{"formula": "SrCaTe4", "sg": "P4/nbm", "case": "(100) surface, 13.7 Å film", "xc": "sX-LDA", "electron affinity (EA) [eV]": 3.99}
{"formula": "zincblende beryllia", "case": "(110) face, 8.1 Å thin film", "xc": "hybrid DFT (HSE06)", "valence band maximum below the vacuum level [eV]": 8.38}
{"formula": "LiLa2FeO6", "sg": "R-3", "case": "Sr substituting for La, 1 in 8", "xc": "DFT (r2SCAN)", "remark": "not the ground state", "total magnetization of the cell [Bohr magnetons]": 13, "largest local spin magnetic moment μ_spin [Bohr magnetons]": 2.427}
{"formula": "La2RuPd", "sg": "Fm-3m", "xc": "optB88-vdW", "N(E) within ~0.2 eV of E_F [states/eV per atom]": 0.626, "Fermi-surface average of v_F [10⁵ m/s]": 3.606}
{"formula": "ordered W0.5Mo0.5Ge2", "sg": "P4/mmm", "xc": "hybrid DFT (HSE06)", "N(E) within ~0.2 eV of E_F [states/eV per atom]": 0.095}
{"formula": "Hf2CoSn", "sg": "P21/m", "case": "(100) face, 5.4 Å thin film", "xc": "DFT (r2SCAN)", "specific surface energy [J/m^2]": 1.40}
{"formula": "Ba2WO5", "sg": "Pnma", "case": "Li replacing W (Li_{W}), 1 in every 4 substituted", "xc": "DFT (r2SCAN)", "⟨d⟩ from the doped site to its 6 NNs [Å]": 2.066, "ΔV_atom/V_atom [%]": -0.081}
{"formula": "alpha-elemental tin", "sg": "Fd-3m", "case": "substitutional Nb (Nb_{Sn}), doped with 6.25% niobium", "xc": "DFT (r2SCAN)", "unit-cell parameter a [Å]": 6.547, "⟨d⟩ from the doped site to its 4 NNs [Å]": 2.765, "ΔV_atom/V_atom [%]": -0.906}
{"formula": "BiSbSi2O7", "sg": "C2", "xc": "DFT (r2SCAN)", "E_form [eV/atom]": -2.25}
{"formula": "BaAu2SnSe4", "sg": "I222", "xc": "DFT (PBEsol)", "E_form [eV/atom]": -0.68}
{"formula": "MgHf2C", "sg": "R-3m", "case": "(11-20) surface, 8.1 Å film", "xc": "hybrid DFT (HSE06)", "N(E) within ~0.2 eV of E_F [states/eV per atom]": 0.652}
{"formula": "Mg3Pb4S7", "sg": "R-3m", "case": "neutral Pb vacancy defect (Vac_{Pb}) (site 2 of 2), calculated in a cell of 42 atoms", "xc": "mBEEF", "calculated largest gap near E_F [eV]": 0.888, "calculated ε(lowest unoccupied) − ε(highest occupied) [eV]": 0.000}
{"formula": "La2Zr2O5Te2", "sg": "I4/mmm", "case": "(101) face, 12.2 Å thin film", "xc": "hybrid DFT (HSE06)", "mean nearest-neighbor separation [Å]": 2.287, "geometric slab thickness excluding atomic radii [Å]": 11.26, "minimum distance between any two atoms [Å]": 1.893}
{"formula": "TiTaCu", "sg": "P4/nmm", "case": "neutral Ti vacancy defect (Vac_{Ti}), 24-atom cell, μ_i = μ_i(pure element)", "xc": "hybrid DFT (HSE06)", "remark": "doubtful: it includes the strain energy of another functional's geometry", "energy of formation [eV]": 3.03}
{"formula": "Nb2AsP", "sg": "C2", "xc": "HISS+SOC", "calculated ε(lowest unoccupied) − ε(highest occupied) [eV]": 0.000}
{"formula": "BeAg2GeS4", "sg": "I-4", "xc": "r2SCAN+D3(BJ)", "E_form [eV/atom]": -0.59}
{"formula": "Ca2Ag3AlSn4", "sg": "P-4m2", "xc": "DFT (PBEsol)", "N(E) within ~0.4 eV of E_F [states/eV per atom]": 0.222}
{"formula": "Nb2PdSi2", "sg": "P4/mbm", "case": "(100) surface, 12.8 Å film", "xc": "r2SCAN+SOC", "remark": "doubtful: it includes the strain energy of another functional's geometry", "specific surface energy [J/m^2]": 2.46}
{"formula": "PbSnS2", "sg": "P21/c", "lab value": "PbSnS2 (Pnma): optical gap = 1.05 eV", "xc": "HISS", "calculated energy gap [eV]": 1.71}
{"formula": "Ba2ScFeO6", "sg": "Fm-3m", "case": "neutral O self-interstitial (O_{i}), calculated in a cell of 40 atoms", "xc": "r2SCAN+rVV10", "remark": "not the ground state", "calculated largest gap near E_F [eV]": 0.695, "calculated ε(lowest unoccupied) − ε(highest occupied) [eV]": 0.695}
{"formula": "Mg19Sn2In3", "sg": "P1", "case": "close pair", "xc": "DFT (LDA)", "N(E) within ~0.4 eV of E_F [states/eV per atom]": 0.426}
{"formula": "ScAgGe", "sg": "P-6m2", "xc": "vdW-DF-cx", "N(E) within ~0.2 eV of E_F [states/eV per atom]": 0.282}
{"formula": "ordered HfSb0.5As0.25P0.25", "sg": "P-3m1", "case": "neutral As-on-Sb antisite defect (As_{Sb}), calculated in a cell of 32 atoms", "xc": "v2-sregTM", "remark": "doubtful", "N(E) within ~0.4 eV of E_F [states/eV per atom]": 0.264}
{"formula": "ZrVSi2O7", "sg": "C2", "case": "neutral H in an interstitial position (H_{i}), calculated in a cell of 33 atoms", "xc": "PBEsol+SOC", "total magnetization of the cell [Bohr magnetons]": 7.999, "largest local spin magnetic moment μ_spin [Bohr magnetons]": 2.371, "maximum on-site orbital magnetic moment (absolute value) [Bohr magnetons]": 0.064}
{"formula": "ZrSn3SSe7", "sg": "P1", "xc": "r2SCAN+D3(BJ)", "unit-cell parameter a [Å]": 3.800, "lattice parameter b [Å]": 6.605, "unit-cell parameter c [Å]": 12.92}
{"formula": "La3Au2Cu4", "sg": "C2/m", "case": "neutral La-on-Au antisite defect (La_{Au}), 27-atom cell, μ_i = μ_i(pure element)", "xc": "DFT (PBEsol)", "energy of formation [eV]": 2.11}
{"formula": "Rh2Si", "sg": "Pnma", "xc": "hybrid DFT (HSE06)", "N(E) within ~0.4 eV of E_F [states/eV per atom]": 0.491}
{"formula": "corundum-type indium sulphide", "case": "Ir replacing In (Ir_{In}), 1 in every 12 substituted", "xc": "DFT (PBEsol)", "energy of substitution [eV]": 0.66}
{"formula": "Ba4HfO6", "sg": "R-3c", "case": "Sr substituting for Ba (6-fold site), 1 in 16", "xc": "DD-RSH-CAM", "calculated largest gap near E_F [eV]": 5.848, "calculated ε(lowest unoccupied) − ε(highest occupied) [eV]": 5.848}
{"formula": "Ti8Nb", "sg": "I4/mmm", "case": "(001) face, 4.0 Å thin film", "xc": "DFT (r2SCAN)", "electron work function [eV]": 4.12}
{"formula": "ZrReS4", "case": "neutral S vacancy defect (Vac_{S}) (site 2 of 3) in a sheet, calculated in a cell of 36 atoms", "xc": "DFT (PBEsol)", "remark": "doubtful", "electron work function [eV]": 5.58}
{"formula": "Pt5Pd4", "sg": "Immm", "case": "(010) face, 12.4 Å thin film", "xc": "EAM (force field)", "specific surface energy [J/m^2]": 2.23}